Computed values

We ran harmonic transition-state theory on r2SCAN+rVV10//rev-vdW-DF2 on the reaction HCOOH* → CHOH* + O* on Ru(0001) precovered with 2.9 PF3 per nm² (1.02 nm² cell) (remark: the same calculation in rev-vdW-DF2 missed its lab check on clean surfaces' barriers; any barrier to entering the layer is left out) and found that its log10 of the probability of reaction per impinging gas molecule at 300 °C, provided the layer does not block it is -1.4. We ran harmonic transition-state theory on r2SCAN+rVV10//rev-vdW-DF2 on the reaction Mo(CH2CHCH2)Cp(CO)2* → Mo(CH2CCH2)Cp(CO)2* + H* on Mo(321) precovered with 1.8 (Cp) per nm² (supercell area of 1.67 nm²) (remark: the same calculation in rev-vdW-DF2 missed its lab check on clean surfaces' barriers; may be too fast, as any rise to the separated fragments isn't counted) and found that its log10 of the probability of reaction per impinging gas molecule at 300 °C, provided the layer does not block it is 0.0.